{"formula": "anhydrous copper nitroprusside (C5CuFeN6O)", "case": "-2.4% isotropic strain within the (001) plane", "xc": "HSE06", "remark": "doubtful: two programs disagree under PBEsol", "distance from nitrogen to the closest atom in its first coordination shell [Å]": 1.112}
{"formula": "HgCN2", "sg": "P21/c", "xc": "r2SCAN+rVV10", "distance from nitrogen to the closest atom in its first coordination shell [Å]": 1.187, "longest N–neighbour distance in the first coordination sphere [Å]": 1.281}